Calculated properties

La6NbO12 (R-3) / r2SCAN / average DOS within approximately ±0.4 eV of the Fermi level 0.864 states/eV per atom